formula	space group	system	method	energy of substitution [eV]
tetragonal TiCuAl6	P4/mmm	Mg_Ti, 1-in-4 replacement	MACE-MPA-0 (machine-learned potential)	1.86